Calculated properties

Formula	Symmetry	Case	Method	Remark	Result
Fe2PtCu8	C2/m	-	DFT (r2SCAN)	-	formation energy per atom 0.02 eV per atom
RbBiCl$_6$	R$\bar{3}$m, #166	-	GW (G₀W₀@HSE06)	-	theoretical minimum vertical band gap 3.573 eV
Hf$_6$C$_2$B	P$\bar{3}$1c, #163	-	MS0	-	DOS near E$_F$ (about ±0.4 eV) 0.700 states/eV per atom
YbPt5	P6/mmm	-	DFT-PBEsol	-	DOS near E$_F$ (about ±0.2 eV) 0.575 states/eV per atom
FrAgCu$_2$S$_2$	C2/c, #15	chemically ordered, P$\bar{1}$	PET-MAD-S 1.6 (machine-learned potential)	doubtful: it relaxed to a cell whose proportions differ from the given one's by over 8%	Θ$_D$ (elastic) 123.2 K
SnPo	F$\bar{4}$3m, #216	-	DFT-PBEsol	-	DOS near E$_F$ (about ±0.2 eV) 0.367 states/eV per atom; average v$_F$ 4.571 10⁵ m/s; elastic stiffness coefficient c$_{11}$ 23.13 GPa; elastic stiffness coefficient c$_{12}$ 26.46 GPa; elastic stiffness coefficient c$_{44}$ -10.98 GPa
zirconium trisulfide	Cmcm, #63	-	GFN1-xTB (tight binding)	doubtful: it relaxed to a cell whose proportions differ from the given one's by over 8%	conduction-band effective mass 0.58 m₀
PdAg$_6$	R$\bar{3}$m, #166	-	PET-OMat-S (machine-learned potential)	-	formation energy per atom -0.01 eV per atom